DFT results

formula & symmetry & case & functional & remark & energy of formation [eV] \\
\hline
ScCo2NiC & #123 & neutral cobalt antisite on the nickel site (Co_Ni), 30-atom host supercell, chemical potentials taken from the elemental phases & r2SCAN+rVV10 & - & 0.16 \\
RuPt4Pd & P4/mmm & neutral Pd-on-Ru antisite, 54-atom cell, from the pure elements & DFT-PBEsol & - & 0.13 \\
Sc4Pd2CuIn & R-3m & neutral In-on-Pd antisite, 32-atom cell, from the pure elements & DFT-HSE06 & doubtful: it includes the strain energy of another functional's geometry & 1.20 \\
CdSnSe2 & #2 & neutral hydrogen at an interstitial site (H_i), 24-atom host supercell, chemical potentials taken from the elemental phases & r2SCAN+D3(BJ) & - & 1.50 \\
CaHfO3 & #74 & neutral calcium vacancy (V_Ca), 30-atom host supercell, chemical potentials taken from the elemental phases & DFT-r2SCAN & - & 9.78 \\
CrCo5As & P4/mmm & neutral Cr vacancy, 28-atom cell, from the pure elements & DFT-PBEsol & doubtful & 3.38 \\
Sc5InN6 & #47 & neutral scandium vacancy (V_Sc) (site 2 of 3), 48-atom host supercell, chemical potentials taken from the elemental phases & r2SCAN+D3(BJ) & - & 10.37 \\
Au6Zn8Sn & #148 & neutral nitrogen at an interstitial site (N_i), 30-atom host supercell, chemical potentials taken from the elemental phases & DFT (LDA) & doubtful: it includes the strain energy of another functional's geometry & 0.22 \\
Ti5Pt5Ge2Si3 & #44 & neutral germanium antisite on the silicon site (Ge_Si) (site 2 of 2), 30-atom host supercell, chemical potentials taken from the elemental phases & DFT-PBEsol & - & 0.26 \\
NbMo2ReS8 & #25 & neutral niobium antisite on the molybdenum site (Nb_Mo) (site 1 of 2), 24-atom host supercell, chemical potentials taken from the elemental phases & DFT-r2SCAN & doubtful: it includes the strain energy of another functional's geometry & -1.96 \\
ordered Cd0.125Zn0.875O & #156 & neutral zinc vacancy (V_Zn) (site 6 of 7), 64-atom host supercell, chemical potentials taken from the elemental phases & PBEsol+D3 & doubtful: it includes the strain energy of another functional's geometry & 6.10 \\
WMoGeSi3 & #123 & neutral silicon vacancy (V_Si) (next to 1 Ge, 4 Mo, 4 Si and 1 W), 48-atom host supercell, chemical potentials taken from the elemental phases & r2SCAN+SOC & doubtful: it includes the strain energy of another functional's geometry & 2.64 \\
Au2Cu3InSn6 & #164 & neutral copper vacancy (V_Cu) (next to 2 Au and 6 Sn), 36-atom host supercell, chemical potentials taken from the elemental phases & DFT-HSE06 & doubtful: it includes the strain energy of another functional's geometry & 0.26 \\
RbNiInCl6 & P312 & neutral Cl interstitial, 27-atom cell, from the pure elements & r2SCAN+rVV10 & doubtful: it includes the strain energy of another functional's geometry & 0.78 \\
LaYCu2O2Te2 & #99 & neutral lanthanum vacancy (V_La), 32-atom host supercell, chemical potentials taken from the elemental phases & vdW-DF-cx & doubtful: it includes the strain energy of another functional's geometry & 6.78 \\
AgSn2InTe4 & P2/m & neutral Ag interstitial, 32-atom cell, from the pure elements & DFT-PBEsol & - & 0.98 \\
SrMg5 & #123 & neutral strontium vacancy (V_Sr), Mg-rich case, periodic cell with 54 atoms & DFT-r2SCAN & - & 1.29 \\
NbPtPd4 & #65 & neutral platinum antisite on the niobium site (Pt_Nb), 36-atom host supercell, chemical potentials taken from the elemental phases & DFT-HSE06 & doubtful: it includes the strain energy of another functional's geometry & 1.87 \\
La2NiAu3Ge4 & P-4m2 & neutral Ge vacancy (site 2 of 3), 30-atom cell, from the pure elements & DFT-HSE06 & doubtful: it includes the strain energy of another functional's geometry & 0.47 \\
Mo2CoAl9 & #1 & neutral aluminum vacancy (V_Al) (site 1 of 5), 36-atom host supercell, chemical potentials taken from the elemental phases & DFT-HSE06 & doubtful: it includes the strain energy of another functional's geometry & 1.28 \\
Sc4AuGa3 & #25 & neutral gallium antisite on the scandium site (Ga_Sc) (next to 2 Au and 5 Ga), 32-atom host supercell, chemical potentials taken from the elemental phases & PET-OMat-S (machine-learned potential) & - & 1.14 \\
InGa3P3As & Pm & neutral Ga vacancy (site 3 of 3), 32-atom cell, from the pure elements & DFT-r2SCAN & - & 4.38 \\
FePt9Ga2 & #123 & neutral platinum vacancy (V_Pt) (site 3 of 4), 48-atom host supercell, chemical potentials taken from the elemental phases & DFT-r2SCAN & not the ground state & 1.12 \\
InGa4Al2P7 & #160 & neutral gallium antisite on the phosphorus site (Ga_P) (site 4 of 7), 42-atom host supercell, chemical potentials taken from the elemental phases & DFT-PBEsol & doubtful: it relaxed to a cell whose proportions differ from the given one's by over 8% & 2.74 \\